First-principles data

We ran PBEsol on B4N2AsP [Pm] and found that its mean density of states in a window of roughly ±0.2 eV centred on E$_F$ is 0.036 states/eV per atom.

When Zn$_3$Ti [No. 123] is calculated with PBEsol, the mean density of states in a window of roughly ±0.2 eV centred on E$_F$ is 0.537 states/eV per atom, the direction-averaged ω$_p$ is 5.558 eV, the basal-plane Drude plasma energy ħω_p is 5.881 eV, the ω$_p$ ∥ c is 4.849 eV, the ρ × λ (directional average) is 9.686 10⁻¹⁶ Ω m² and the resistivity–mean free path product in the basal plane is 8.443 10⁻¹⁶ Ω m².

We ran r2SCAN+D3(BJ) on 1T-NbTe$_2$ [No. 164] (-0.5% uniaxial strain parallel to [1$\bar{1}$00]) and found that its mean density of states in a window of roughly ±0.2 eV centred on E$_F$ is 0.627 states/eV per atom, its mean Fermi speed is 4.577 10⁵ m/s, its E$_{strain}$ is 0.194 meV per atom and its applied uniaxial stress (σ > 0 for tension) is -0.474 GPa.

We ran PBEsol on Rh$_4$Cr [No. 87] (-0.5% uniaxial strain parallel to [100]) and found that its mean density of states in a window of roughly ±0.2 eV centred on E$_F$ is 1.130 states/eV per atom, its spin polarization near E$_F$ is 9.93 %, its maximum atom-resolved spin moment is 1.527 Bohr magnetons, its E$_{strain}$ is 0.351 meV per atom and its applied uniaxial stress (σ > 0 for tension) is -1.711 GPa.

When TiSc$_4$O$_4$ [No. 87] is calculated with HISS, the mean density of states in a window of roughly ±0.2 eV centred on E$_F$ is 0.443 states/eV per atom.

We ran HSE06 on TaTiCSi [No. 25] and found that its mean density of states in a window of roughly ±0.2 eV centred on E$_F$ is 0.353 states/eV per atom.

We ran HSE06+D3(BJ) on ordered TiS$_{0.5}$Se$_{1.5}$ [No. 6] and found that its mean density of states in a window of roughly ±0.2 eV centred on E$_F$ is 0.104 states/eV per atom.

When SnZnAl [No. 186] is calculated with HSE06, the mean density of states in a window of roughly ±0.2 eV centred on E$_F$ is 0.281 states/eV per atom.

We ran HISS on ScAgGa [P-6m2] (+0.75% uniaxial strain along [1-100]) and found that its mean density of states in a window of roughly ±0.2 eV centred on E$_F$ is 0.397 states/eV per atom, its mean Fermi speed is 6.488 10⁵ m/s, its E$_{strain}$ is 0.621 meV per atom and its applied uniaxial stress (σ > 0 for tension) is 1.225 GPa.

When InCuSb2 [Cmmm] is calculated with PBEsol, the mean density of states in a window of roughly ±0.2 eV centred on E$_F$ is 0.453 states/eV per atom, the direction-averaged ω$_p$ is 6.817 eV and the ρ × λ (directional average) is 10.94 10⁻¹⁶ Ω m².

We ran AM05 on ZnPt$_2$ScLa [No. 119] and found that its mean density of states in a window of roughly ±0.2 eV centred on E$_F$ is 0.705 states/eV per atom.

When PtMoZr$_2$ [No. 225] is calculated with LDA, the mean density of states in a window of roughly ±0.2 eV centred on E$_F$ is 0.450 states/eV per atom and the mean Fermi speed is 4.458 10⁵ m/s.

When Fe$_2$BaC$_2$ [No. 139] ((001) in-plane biaxial strain of +3%, no out-of-plane cell relaxation) is calculated with r2SCAN, the mean density of states in a window of roughly ±0.2 eV centred on E$_F$ is 0.519 states/eV per atom, the E$_{strain}$ is 28.66 meV per atom and the avg. in-plane stress (+ = tension) is 10.54 GPa.

When InCuTi [No. 194] is calculated with mBEEF, the mean density of states in a window of roughly ±0.2 eV centred on E$_F$ is 0.864 states/eV per atom.

When W$_2$MoTa [No. 225] is calculated with LAK, the mean density of states in a window of roughly ±0.2 eV centred on E$_F$ is 0.378 states/eV per atom.

We ran HSE06 on Al$_3$InN$_3$As [No. 160] ((0001) in-plane biaxial strain of +1.5%, no out-of-plane cell relaxation) and found that its mean density of states in a window of roughly ±0.2 eV centred on E$_F$ is 0.073 states/eV per atom, its E$_{strain}$ is 6.055 meV per atom and its avg. in-plane stress (+ = tension) is 4.297 GPa.